{"compound": "Co3Fe2Ni3", "space_group": "Fmmm", "method": "DFT (PBEsol)", "lattice constant a [Å]": 6.934, "lattice constant b [Å]": 6.974, "lattice constant c [Å]": 7.004}
{"compound": "Ag3Cu2Cl5", "space_group": "C2/m", "method": "DFT (PBEsol)", "lattice constant a [Å]": 13.17, "lattice constant b [Å]": 4.107, "lattice constant c [Å]": 8.887, "density [g/cm³]": 4.918, "mean distance to the nearest neighbour [Å]": 2.392, "β of the conventional cell [°]": 118.1}
{"compound": "ordered In0.5Al0.5N", "space_group": "P3m1", "system": "tin on the aluminum site (Sn_Al), substitution level 1/9", "method": "DFT-LDA", "lattice constant a [Å]": 3.309, "lattice constant c [Å]": 5.456, "mean distance from the doped site to its 4 nearest neighbours [Å]": 2.120, "change in volume per atom [%]": 2.450}
{"compound": "zirconium(IV) oxide", "space_group": "P42/nmc", "method": "DFT-LDA", "lattice constant a [Å]": 3.563, "lattice constant c [Å]": 5.114, "density [g/cm³]": 6.304, "mean distance to the nearest neighbour [Å]": 2.075, "shortest distance between two atoms [Å]": 2.075, "measured": "a = 5.11 Å (tetragonal, face-centred fluorite-type cell), density 6.1 g/cm³ (tetragonal, theoretical density)"}
{"compound": "elemental silicon", "space_group": "Ia-3", "method": "r2SCAN meta-GGA", "lattice constant a [Å]": 6.643, "density [g/cm³]": 2.546, "mean distance to the nearest neighbour [Å]": 2.318, "mean distance from Si to its 4 nearest neighbours [Å]": 2.374, "measured": "a = 6.636 Å (Si-III (BC8), metastable, recovered to ambient pressure), density 2.559 g/cm³ (Si-III (gamma), cubic, metastable, after pressure release)"}
{"compound": "PtTe", "space_group": "R-3m", "system": "antimony on the tellurium site (Sb_Te), 7.14% Sb doping", "method": "PBE+D3(BJ)", "lattice constant a [Å]": 3.965, "lattice constant c [Å]": 19.63, "mean distance from the doped site to its 3 nearest neighbours [Å]": 2.611, "change in volume per atom [%]": -0.151}
{"compound": "ordered Sc0.5In0.5N", "space_group": "P2/m", "method": "r2SCAN meta-GGA", "lattice constant a [Å]": 5.588, "lattice constant b [Å]": 3.257, "lattice constant c [Å]": 7.971, "β of the conventional cell [°]": 90.64}
{"compound": "ordered Hf0.5Ti0.5S0.5Se1.5", "space_group": "P3m1", "system": "antimony on the selenium site (Sb_Se) (site 3 of 3), substitution level 1/12", "method": "PBE+D3(BJ)", "lattice constant a [Å]": 3.573, "lattice constant c [Å]": 11.85, "mean distance from the doped site to its 3 nearest neighbours [Å]": 2.810, "change in volume per atom [%]": 0.327}
{"compound": "Al7Cu", "space_group": "P2/m", "method": "DFT (PBEsol)", "lattice constant a [Å]": 4.850, "lattice constant b [Å]": 2.840, "lattice constant c [Å]": 9.139}
{"compound": "CGe4Sn", "space_group": "P3m1", "system": "indium on the tin site (In_Sn), substitution level 1/4", "method": "r2SCAN meta-GGA", "lattice constant a [Å]": 3.850, "lattice constant c [Å]": 9.799, "mean distance from the doped site to its 4 nearest neighbours [Å]": 2.581, "change in volume per atom [%]": -0.671}
{"compound": "Cd5SSe4", "space_group": "Cm", "system": "In substituting for Cd (site 2 of 5), 1 in 15", "method": "DFT (PBEsol)", "lattice constant a [Å]": 7.424, "lattice constant b [Å]": 4.287, "lattice constant c [Å]": 17.67, "mean distance from the doped site to its 4 nearest neighbours [Å]": 2.656, "change in volume per atom [%]": 1.165}
{"compound": "TiTaC2", "space_group": "R-3m", "method": "DFT (PBEsol)", "lattice constant a [Å]": 3.099, "lattice constant c [Å]": 15.12}
{"compound": "SrCa2F6", "space_group": "C2/m", "method": "DFT (PBE)", "lattice constant a [Å]": 6.909, "lattice constant b [Å]": 11.92, "lattice constant c [Å]": 3.989, "density [g/cm³]": 3.488, "mean distance to the nearest neighbour [Å]": 2.407, "mean distance from Sr to its 8 nearest neighbours [Å]": 2.497}
{"compound": "Ge6Si", "space_group": "C2/m", "system": "phosphorus on the germanium site (P_Ge) (site 4 of 6), substitution level 1/36", "method": "r2SCAN meta-GGA", "lattice constant a [Å]": 6.929, "lattice constant b [Å]": 3.991, "lattice constant c [Å]": 22.78, "mean distance from the doped site to its 4 nearest neighbours [Å]": 2.394, "change in volume per atom [%]": 0.052}
{"compound": "PbSSeSn", "space_group": "P3m1", "method": "rev-vdW-DF2", "lattice constant a [Å]": 4.116, "lattice constant c [Å]": 7.629}
{"compound": "ordered NaAgSe0.5Te0.5", "space_group": "P4mm", "method": "r2SCAN meta-GGA", "lattice constant a [Å]": 4.373, "lattice constant c [Å]": 7.405}
{"compound": "ordered Hf0.5Ti0.5Si2", "space_group": "Amm2", "method": "DFT (PBEsol)", "lattice constant a [Å]": 3.603, "lattice constant b [Å]": 3.591, "lattice constant c [Å]": 13.91, "density [g/cm³]": 6.251, "mean distance to the nearest neighbour [Å]": 2.525, "shortest distance between two atoms [Å]": 2.406}
{"compound": "TaMoSe4", "space_group": "P-6m2", "method": "r2SCAN+D3(BJ)", "lattice constant a [Å]": 3.379, "lattice constant c [Å]": 12.94}
{"compound": "NbS8W3", "space_group": "Pmm2", "system": "bromine on the sulfur site (Br_S) (site 3 of 4), substitution level 1/16", "method": "PBE+D3(BJ)", "lattice constant a [Å]": 3.191, "lattice constant b [Å]": 12.14, "lattice constant c [Å]": 5.536, "mean distance from the doped site to its 3 nearest neighbours [Å]": 2.603, "change in volume per atom [%]": 1.332}
{"compound": "MoNbSe2Te2", "space_group": "P-6m2", "method": "rev-vdW-DF2", "lattice constant a [Å]": 3.494, "lattice constant c [Å]": 13.25}
{"compound": "ordered GaTe0.25Se0.75", "space_group": "Cm", "method": "r2SCAN+D3(BJ)", "lattice constant a [Å]": 33.29, "lattice constant b [Å]": 3.841, "lattice constant c [Å]": 6.633, "density [g/cm³]": 5.129, "mean distance to the nearest neighbour [Å]": 2.467, "β of the conventional cell [°]": 100.7}
{"compound": "MgZn3O4", "space_group": "P3m1", "system": "Li substituting for Zn (site 2 of 3), under -2% of biaxial strain in the (0001) plane, 1 in 12", "method": "DFT (PBEsol)", "lattice constant a [Å]": 3.186, "lattice constant c [Å]": 10.51, "mean distance from the doped site to its 4 nearest neighbours [Å]": 1.955, "change in volume per atom [%]": -0.651}
{"compound": "antifluorite diiridium phosphide", "method": "r2SCAN meta-GGA", "lattice constant a [Å]": 5.557, "measured": "a = 5.546 Å (cubic)"}
{"compound": "ordered Ga1.5Al0.5NAs", "space_group": "P3m1", "method": "DFT (PBE)", "lattice constant a [Å]": 3.626, "lattice constant c [Å]": 12.13}